| crystal | system | method | remark | result |
|---|---|---|---|---|
| reaction in water with HF and Sn(OH)2(CH3)(OSn(OH)3) as reactants and Sn(OH)3(CH3) and SnF(OH)3 as products | non-ionized species at 1 mol·L⁻¹ in pure water, solvent not modeled explicitly | r2SCAN-D4/SMD//B3LYP-D4 | checked against only a few measurements; the continuum hydrates HF too weakly | Gibbs energy of reaction at 25 °C -31.0 kJ/mol |
| aqueous reaction H2O2 + H10Si5 (SMILES [SiH2]1[SiH2][SiH2][SiH2][SiH2]1) → H2O + H10OSi5 (SMILES O1[SiH2][SiH2][SiH2][SiH2][SiH2]1) | non-ionized species at 1 mol·L⁻¹ in pure water, solvent not modeled explicitly | r2SCAN-D4/SMD//B3LYP-D4 | checked against only a few measurements | Gibbs energy of reaction at 25 °C -475.5 kJ/mol |
| the aqueous reaction HF + Si(OH)3(OSi(OH)2(NHSiH3)) → SiH3(NH2) + Si(OH)3(OSiF(OH)2) | undissociated molecules at 1 mol/L in pure water, no explicit solvent | PBE0-D3(BJ)/SMD//B3LYP-D4 | checked against only a few measurements; the continuum hydrates HF too weakly | Gibbs energy of reaction at 25 °C -64.0 kJ/mol |
| the aqueous reaction HF + Si(OH)3(OB(OH)2) → B(OH)3 + SiF(OH)3 | undissociated molecules at 1 mol/L in pure water, no explicit solvent | LC-ωPBE-D3(BJ)/SMD//B3LYP-D4 | ωB97M-V favors borates' fluorination far too much, to judge by measurements; the continuum hydrates HF too weakly | Gibbs energy of reaction at 25 °C -43.7 kJ/mol |
| CH3COOH + Si(OH)3(NH2) = Si(OH)3(OC(O)(CH3)) + NH3 (aqueous, forward reaction) | non-ionized species at 1 mol·L⁻¹ in pure water, solvent not modeled explicitly | ωB97M-V/SMD//B3LYP-D4 | checked against only a few measurements | Gibbs energy of reaction at 25 °C -21.1 kJ/mol; electronic energy of reaction -26.2 kJ/mol |
| reaction H2O2 + Y(OH)2(OYF(OH)(H2O))(H2O) → YF(OH)(OOH)(H2O) + Y(OH)3(H2O) in water | non-ionized species at 1 mol·L⁻¹ in pure water, solvent not modeled explicitly | PBE0-D3(BJ)/SMD//B3LYP-D4 | checked against only a few measurements | Gibbs energy of reaction at 25 °C 32.5 kJ/mol |
| reaction H2O2 + Si2H6 → H2O + SiH3(OSiH3) in aqueous solution | non-ionized species at 1 mol·L⁻¹ in pure water, solvent not modeled explicitly | LC-ωPBE-D3(BJ)/SMD//B3LYP-D4 | checked against only a few measurements | Gibbs energy of reaction at 25 °C -490.9 kJ/mol |
| reaction H2O + SiH(OH)2(NHSiH3) → SiH3(NH2) + SiH(OH)3 in aqueous solution | non-ionized species at 1 mol·L⁻¹ in pure water, solvent not modeled explicitly | ωB97M-V/SMD//B3LYP-D4 | checked against only a few measurements | Gibbs energy of reaction at 25 °C -37.7 kJ/mol; electronic energy of reaction -22.7 kJ/mol |
| reaction HCl + Zn(OH)(OIn(OH)2(H2O))(H2O)2 → InCl(OH)2(H2O) + Zn(OH)2(H2O)2 in water | non-ionized species at 1 mol·L⁻¹ in pure water, solvent not modeled explicitly | DLPNO-CCSD(T)/CBS//B3LYP-D4 plus ωB97M-V/SMD solvation | checked against only a few measurements | Gibbs energy of reaction at 25 °C -34.2 kJ/mol |
| reaction HCl + Si(NH2)3(NHSiH3) → SiH3(NH2) + SiCl(NH2)3 in aqueous solution | non-ionized species at 1 mol·L⁻¹ in pure water, solvent not modeled explicitly | r2SCAN-D4/SMD//B3LYP-D4 | checked against only a few measurements | Gibbs energy of reaction at 25 °C -47.2 kJ/mol |
| reaction HCl + Zn(OH)(OZn(OH)(H2O)2)(H2O)2 → ZnCl(OH)(H2O)2 + Zn(OH)2(H2O)2 in water | non-ionized species at 1 mol·L⁻¹ in pure water, solvent not modeled explicitly | ωB97M-V/SMD//B3LYP-D4 | checked against only a few measurements | Gibbs energy of reaction at 25 °C -55.4 kJ/mol; electronic energy of reaction -31.7 kJ/mol |
| reaction H2O2 + GeH4 → H2O + GeH3(OH) in aqueous solution | non-ionized species at 1 mol·L⁻¹ in pure water, solvent not modeled explicitly | ωB97M-V/SMD//B3LYP-D4 | checked against only a few measurements | Gibbs energy of reaction at 25 °C -356.0 kJ/mol; electronic energy of reaction -372.4 kJ/mol |